Computed values

- Zn2BeO3 (space group Cc, monoclinic): r²SCAN average volume per atom 9.8 Å^3/atom
- Mn2TiSi (space group P4/mmm): r²SCAN average volume per atom 12.6 Å^3/atom
- Pt2TiGe (space group Imm2, orthorhombic): r²SCAN average volume per atom 17.0 Å^3/atom
- Sc3GaO6 (space group R-3, rhombohedral): r2SCAN+U average volume per atom 11.4 Å^3/atom
- LaBiZnO4 (space group Pca2_1, orthorhombic): r2SCAN+rVV10 average volume per atom 15.4 Å^3/atom
- Ga2B3 (space group P1): r²SCAN average volume per atom 12.3 Å^3/atom
- Pd2SnRuTe6 (space group P2/m, monoclinic): r2SCAN+rVV10 average volume per atom 24.6 Å^3/atom
- NbOF (space group R-3, rhombohedral): r²SCAN average volume per atom 14.1 Å^3/atom